Calculated properties

beta-gallia, O-site S, O sublattice position coordinated by 3 Ga atoms, mean separation 1.91 Å, total spin magnetization 0 μB (charge state +4), 1 μB (charge state +3), metastable state of the +4 defect by DFT-HSE06 (remark: it has rearranged away from the named sites; the same atoms are lower as another defect; one charge is never the lowest (negative U)) -> offset ΔQ of the potential energy curve minima for charge states +4 and +3 6.22 amu^½ Å, largest atom displacement on changing charge state, +4/+3 0.61 Å
cubic silicon (space group Fd-3m), (310)-oriented surface, slab thickness 18.1 Å, relaxed 1×1 cell, cleavage through a plane with its atoms apportioned to both sides, Si depth 1.10 Å below the outermost atom by DFT-r2SCAN -> vertical shift from the bulk lattice site (positive towards the vacuum) -0.41 Å, lateral displacement relative to the bulk-terminated position 1.10 Å, partial charge from Bader analysis -0.32 e, shortest Si-Si interatomic distance 2.326 Å